{"compound": "LiAgIn₂Se₄", "space_group": "I4̄, No. 82", "method": "GGA-PBEsol", "hole mass (harmonic mean over directions) [m_e]": 0.274, "shear modulus (Hill average) [GPa]": 13.64, "Young's modulus (Hill average) [GPa]": 36.85, "elastic constant C11 [GPa]": 51.20, "elastic constant C12 [GPa]": 35.13}
{"compound": "In₂YAlN₄", "space_group": "Pm, No. 6", "method": "PET-OMat-S (machine-learned potential)", "lowest optical phonon at the zone centre (negative if imaginary) [cm⁻¹]": 88.89}
{"compound": "RbAu₅", "space_group": "P6/mmm, No. 191", "method": "r2SCAN+D4", "density of states within about 0.2 eV of the Fermi level [states/eV per atom]": 0.213}
{"compound": "Fe₂CoPt", "space_group": "Pmmm, No. 47", "method": "GGA-PBE", "density of states within about 0.2 eV of the Fermi level [states/eV per atom]": 1.054, "mean Fermi velocity [10⁵ m/s]": 2.978, "spin polarisation near the Fermi level [%]": -54.90, "largest spin moment on one atom [μB]": 2.662}
{"compound": "Cu3Si", "space_group": "P-6m2", "method": "RPBE", "energy of formation [eV per atom]": 0.08, "experimental value": "Cu3Si (phase not stated): formation enthalpy -0.0352 eV/atom"}
{"compound": "Ge₂NbZrO₆", "space_group": "P4/mmm, No. 123", "method": "GGA-PBEsol", "volume [Å³ per atom]": 13.1}
{"compound": "cerium(IV) germanate", "space_group": "I4₁/a, No. 88", "method": "GGA-PBEsol", "remark": "doubtful", "hole mass (harmonic mean over directions) [m_e]": 2.534}
{"compound": "Ga₂SeS", "space_group": "P6̄m2, No. 187", "system": "ε = -2.4% along [112̄0], all other strain components zero", "method": "HSE06@PBE", "theoretical smallest direct gap [eV]": 2.032}